{"compound": "hydroxylated α-cristobalite SiO2(101) with 4.9 single silanols per nm²", "system": "reaction O-AlEt2* + O3 → O-AlEt(OOOEt)* (oxidant's insertion; following O-H* + AlEt3 → O-AlEt2* + C2H6; the grafted Al is bonded to one O and one OH of the surface), slab model with a 1.63 nm² lateral cell", "method": "r2SCAN+rVV10", "remark": "not checked against measurements; a barrierless path may exist; a lower path may exist; a spin crossing wasn't calculated; an electron probably moves on adsorption; its electronic state is in doubt; one determinant describes ozone poorly; the surface has already gained unpaired spins", "Ea from the adsorbed state [eV]": 0.22}